crystal	case	theory	remark	most stable charge state over the full EF range of the a-InGaZnO4 bandgap [e]
Al-site Si near the a-Al2O3/a-InGaZnO4 interface	interface 2, depth 0.5 Å into a-Al2O3, 4 oxygen neighbors	r2SCAN meta-GGA	one site in one model; shallow levels aren't counted	1